* Ti6Cr7 [R-3m]: r2SCAN meta-GGA elastic constant (C11) 252 GPa, elastic constant (C12) 160 GPa, elastic constant (C13) 93.5 GPa, elastic constant (C33) 184 GPa, elastic constant (C44) 23.4 GPa, elastic constant (C14) -4.4 GPa
* hilgardite-1A (Ca2B5O9Cl·H2O) [P1]: r2SCAN meta-GGA elastic constant (C24) -10.1 GPa, elastic constant (C25) 5.1 GPa, elastic constant (C26) -6.7 GPa, elastic constant (C34) -2.0 GPa, elastic constant (C35) 6.5 GPa, elastic constant (C36) 10.2 GPa
* Nb2Pd3Se8 [Pbam]: r2SCAN meta-GGA elastic constant (C11) 28.0 GPa, elastic constant (C12) 13.0 GPa, elastic constant (C13) 9.4 GPa, elastic constant (C22) 44.9 GPa, elastic constant (C23) 11.9 GPa, elastic constant (C33) 115 GPa
* Zr6NiGa2 [P-62m]: r2SCAN meta-GGA elastic constant (C11) 191 GPa, elastic constant (C12) 75.7 GPa, elastic constant (C13) 77.9 GPa, elastic constant (C33) 179 GPa, elastic constant (C44) 52.6 GPa
* Ca3Rh2Si4 [C2/m]: r2SCAN meta-GGA elastic constant (C46) -0.2 GPa
* ordered BaGa1.5Al0.5 [Fmmm]: r2SCAN meta-GGA elastic constant (C44) 25.9 GPa, elastic constant (C55) 28.2 GPa, elastic constant (C66) 25.9 GPa
* Ca3Co3N5 [P-1]: r2SCAN meta-GGA elastic constant (C45) 6.0 GPa, elastic constant (C46) -13.4 GPa, elastic constant (C56) -5.8 GPa
* ScPt2In2 [Pmmn]: r2SCAN meta-GGA elastic constant (C44) 40.6 GPa, elastic constant (C55) 44.4 GPa, elastic constant (C66) 28.1 GPa
* SrAg2SnSe3S [P1]: r2SCAN+rVV10 elastic constant (C24) -2.3 GPa, elastic constant (C25) 1.6 GPa, elastic constant (C26) 9.0 GPa, elastic constant (C34) -2.0 GPa, elastic constant (C35) -3.0 GPa, elastic constant (C36) 3.9 GPa
* Ca2LaRuO6 [P-1]: r2SCAN meta-GGA elastic constant (C44) 64.9 GPa, elastic constant (C55) 57.4 GPa, elastic constant (C66) 74.1 GPa, elastic constant (C14) 3.4 GPa, elastic constant (C15) -0.4 GPa, elastic constant (C16) -5.4 GPa
* C13H24OS2 [P2_1]: r2SCAN+rVV10 elastic constant (C11) 14.6 GPa, elastic constant (C12) 8.5 GPa, elastic constant (C13) 8.7 GPa, elastic constant (C22) 19.3 GPa, elastic constant (C23) 7.9 GPa, elastic constant (C33) 20.5 GPa
* TiNbZnSn [Pmmm]: r2SCAN meta-GGA elastic constant (C11) 173 GPa, elastic constant (C12) 124 GPa, elastic constant (C13) 96.8 GPa, elastic constant (C22) 182 GPa, elastic constant (C23) 101 GPa, elastic constant (C33) 208 GPa
* BaLa2Pt9 [R-3m]: r2SCAN meta-GGA elastic constant (C11) 233 GPa, elastic constant (C12) 124 GPa, elastic constant (C13) 115 GPa, elastic constant (C33) 254 GPa, elastic constant (C44) 50.7 GPa, elastic constant (C14) 13.8 GPa
* Ba5Bi2P [C2/c]: r2SCAN+rVV10 elastic constant (C11) 37.0 GPa, elastic constant (C12) 19.5 GPa, elastic constant (C13) 15.2 GPa, elastic constant (C22) 31.4 GPa, elastic constant (C23) 20.6 GPa, elastic constant (C33) 53.2 GPa
* Mg4RhIrSi2 [P-6m2]: r2SCAN meta-GGA elastic constant (C11) 253 GPa, elastic constant (C12) 114 GPa, elastic constant (C13) 44.2 GPa, elastic constant (C33) 138 GPa, elastic constant (C44) 72.9 GPa
* CuMgF6 [R-3]: r2SCAN meta-GGA elastic constant (C11) 72.1 GPa, elastic constant (C12) 3.0 GPa, elastic constant (C13) 37.7 GPa, elastic constant (C33) 103 GPa, elastic constant (C44) 53.0 GPa, elastic constant (C14) -23.4 GPa
* ThSe2Cl2 [C2/m]: r2SCAN+rVV10 elastic constant (C44) 7.6 GPa, elastic constant (C55) 8.0 GPa, elastic constant (C66) 14.3 GPa, elastic constant (C15) -1.7 GPa, elastic constant (C25) 0.0 GPa, elastic constant (C35) -0.9 GPa
* BaSrSnO4 [Cmcm]: r2SCAN meta-GGA elastic constant (C11) 200 GPa, elastic constant (C12) 75.7 GPa, elastic constant (C13) 68.5 GPa, elastic constant (C22) 219 GPa, elastic constant (C23) 75.7 GPa, elastic constant (C33) 200 GPa
* CaBiRh2O6 [R3]: r2SCAN meta-GGA elastic constant (C15) -4.4 GPa
* CsFeMo2O8 [P-3]: r2SCAN+U elastic constant (C15) -0.7 GPa
* YIrB4 [Cmmm]: r2SCAN meta-GGA elastic constant (C11) 539 GPa, elastic constant (C12) 92.5 GPa, elastic constant (C13) 99.9 GPa, elastic constant (C22) 504 GPa, elastic constant (C23) 128 GPa, elastic constant (C33) 440 GPa
* ordered Bi2Te1.5Se1.5 [Cm]: r2SCAN+rVV10 elastic constant (C46) 7.4 GPa
* spodiosite-type Ca2(PO4)Cl: r2SCAN meta-GGA elastic constant (C11) 118 GPa, elastic constant (C12) 51.2 GPa, elastic constant (C13) 23.6 GPa, elastic constant (C22) 168 GPa, elastic constant (C23) 43.4 GPa, elastic constant (C33) 147 GPa
* MgSn(PO4)2 [C2/m]: r2SCAN meta-GGA elastic constant (C46) 10.2 GPa